DFT results

Calculations on hexagonal LaZn3Si2 (P6/mmm) with PBE+rVV10L yield a ΔHf of -0.19 eV per atom.
Calculations on tetragonal HfZrSi2 (P4/mmm) with PBE yield a ΔHf of -0.64 eV per atom.
Calculations on monoclinic Sn4SSe2Te (Cm) with PBEsol yield a ΔHf of -0.40 eV per atom.
Calculations on monoclinic Al6TeSe2S3 (Cm) with RPBE+D3 (remark: doubtful: it includes the strain energy of another functional's geometry) yield a ΔHf of -0.73 eV per atom.